Calculated properties

Task: estimate the GGA-PBEsol result for Mn3Co2Ge3 [P63/mcm].
Answer: density 8.356 g/cm^3, ⟨d_NN⟩ 2.408 Å, a-axis length 6.868 Å, lattice parameter c 4.870 Å and mean nearest-neighbour (NN) distance of cobalt for a coordination number of 8 2.424 Å

Q: What does GGA-PBEsol give for KTlInTiCl6 [R3]?
A: The density is 3.594 g/cm^3, the ⟨d_NN⟩ is 2.619 Å, the a-axis length is 7.670 Å, the lattice parameter c is 16.84 Å, the mean nearest-neighbour (NN) distance of thallium for a coordination number of 6 is 3.179 Å and the mean nearest-neighbour (NN) distance of potassium for a coordination number of 6 is 3.192 Å.

Task: estimate the r²SCAN result for Hf3CdHg2Ga6 [C2/m].
Answer: density 11.26 g/cm^3, ⟨d_NN⟩ 2.906 Å, a-axis length 10.02 Å, b-axis lattice constant 6.003 Å, lattice parameter c 7.204 Å and angle β between the conventional lattice vectors a and c 93.27 °

Q: What does r²SCAN give for CsMgKTe2 [C2/m]?
A: The density is 3.445 g/cm^3, the ⟨d_NN⟩ is 3.138 Å, the a-axis length is 20.19 Å, the b-axis lattice constant is 4.851 Å, the lattice parameter c is 9.777 Å and the angle β between the conventional lattice vectors a and c is 114.6 °.

Q: What does r²SCAN give for ZrTi3Ta2Ge4 [Amm2]?
A: The density is 8.847 g/cm^3, the ⟨d_NN⟩ is 2.588 Å, the a-axis length is 3.556 Å, the b-axis lattice constant is 9.632 Å, the lattice parameter c is 9.725 Å and the mean nearest-neighbour (NN) distance of titanium for a coordination number of 6 is 2.680 Å.

Q: What does r²SCAN give for Yb2Ni4As3P [Amm2]?
A: The density is 9.046 g/cm^3, the ⟨d_NN⟩ is 2.421 Å, the a-axis length is 5.639 Å, the b-axis lattice constant is 5.604 Å, the lattice parameter c is 9.720 Å and the mean nearest-neighbour (NN) distance of phosphorus for a coordination number of 5 is 2.257 Å.

Q: What does HSE06 give for BaSb2P [C2/m]?
A: The density is 5.303 g/cm^3, the ⟨d_NN⟩ is 2.675 Å, the a-axis length is 12.35 Å, the b-axis lattice constant is 8.585 Å, the lattice parameter c is 5.317 Å and the angle β between the conventional lattice vectors a and c is 113.8 °.

Task: estimate the r²SCAN result for Mn3Si2 [R-3m].
Answer: density 5.319 g/cm^3, ⟨d_NN⟩ 2.431 Å, a-axis length 5.079 Å, lattice parameter c 18.53 Å and mean nearest-neighbour (NN) distance of silicon for a coordination number of 6 2.485 Å